When AgYPd2 (space group P4/mmm) is calculated with HSE06, the formation energy is -0.73 eV per atom.